Computed values

Task: estimate the PBEsol ΔSCF on r²SCAN+rVV10 geometries result for a surface Cu atom (bonded to 9 Cu, and to N of the adsorbate; 0.1 Å above the adsorbate-free surface's top heavy atom; one of 2 alike) beside intact adsorbed NH2 on bare Cu(111) (coverage 1.14 per nm²).
Answer: Cu 2p3/2 BE (vs. EF, one-point calibration to experiment) 932.54 eV and binding energy offset of the copper 2p3/2 photoemission peak from the substrate's own peak -0.27 eV